| crystal | symmetry | functional | result |
|---|---|---|---|
| Li2TlCrBr6 | R3, No. 146 | r²SCAN+U+rVV10 | Cr magnetic moment 2.92 Bohr magnetons |
| NaBaFeH6 | F-43m | r2SCAN | Fe magnetic moment 0.84 Bohr magnetons |